Computed values

| Crystal | Space group | System | Functional | Remark | Result |
|---|---|---|---|---|---|
| SiOCH model surface of methylated a-SiO2 (2.8 Si-CH3/nm², 1.4 OH/nm²) | - | SiH4 adsorbed, A = 1.45 nm² per cell | HSE06-D3(BJ)//r2SCAN+rVV10 | not checked against measurements; one patch of a glass that a learned potential made; the slab may have a lower form | molecular adsorption energy (negative if bound) -0.39 eV |
| Mo-substitutional Ir in freestanding ML 2H-MoS2 | - | - | HSE06 | - | highest stable charge 1 e; lowest stable charge -1 e |
| the reaction CHOH* → CH* + OH* on Si-terminated PtSi(011) (axes b < a < c) | - | - | optB88-vdW//rev-vdW-DF2 | not checked against measurements; the surface itself rearranges | reaction energy (each species adsorbed separately) -1.04 eV |
| H-capped (001) face of silicon with 2×1 periodicity | - | band of the twist of BH2 bonded to two Si (one mode per cell) at the reacting site after the step BH3(g) + H* → BH2* + H2(g) (at a surface Si atom), in-plane cell area of 2.4 nm² | r2SCAN+rVV10 | not checked against measurements; this method's intensities are noisy on Si and Ge, and weak ones by twofold or more; the product may have lower forms | infrared intensity (per cell, field normal to the surface) 0.0 km/mol |
| monoclinic hafnia | P21/c | manganese at the hafnium position (Mn_Hf), charge -2, spin 5/2, about C1 symmetry, nucleus: O with 2 Hf at 1.98 to 1.99 Å and 1 Mn at 2.24 Å, 2.24 Å from the atom with the most spin | DD-PBE0 on HSE06 geometries | - | isotropic ¹⁷O hyperfine coupling a -6.78 MHz; axial ¹⁷O hyperfine coupling b (A∥ = a + 2b) -1.38 MHz; net spin on the atom (in its Voronoi cell) 0.044 electrons |
| bare W(110) | - | reaction MoCl5 → MoCl4* + Cl* at a full inhibitor layer of dichlorodimethylsilane (bound by SiMe2Cl2 → SiC2H6* + 2 Cl*; 2.0 per nm²), 1.48 nm² cell | r2SCAN+rVV10 | an unconfirmed saddle; the inhibitors move aside, over an unknown barrier | Bader charge of the reacting Mo atom at the transition state 1.12 e; Bader charge of the reacting Cl atom at the transition state -0.59 e |
| cubic indium(III) oxide | - | lithium at the indium position (Li_In), at the In site with 6 O neighbors (average distance 2.19 Å), spin moment 1 μB in the -1 charge state and 0 μB in the -2 charge state | HSE06 | one charge is never the lowest (negative U); such values missed their lab check | relaxation energy (charge -1, from the geometry of charge -2) 0.89 eV; Huang Rhys factor (charge -1, from the geometry of charge -2) 28; effective phonon energy (charge -1, along the -1/-2 configuration coordinate) 27 meV; relaxation energy (charge -2, from the geometry of charge -1) 1.17 eV; Huang Rhys factor (charge -2, from the geometry of charge -1) 35; effective phonon energy (charge -2, along the -1/-2 configuration coordinate) 30 meV |
| the gas-phase ion-pair formation e⁻ + Ir(allyl)(CO)3 → Ir(allyl)(CO)2⁻ + CO⁺ + e⁻ | - | - | ωB97M-V//ωB97X-D3(BJ) | not checked against measurements | thermochemical threshold energy at 0 K 14.42 eV |